Calculated properties

PBEsol+DMFT gives Rb2PdI2Br4 in I4/mmm a largest lasting moment of a d shell in the paramagnet of 0.000 μB and a largest instantaneous moment of a d shell of 0.870 μB.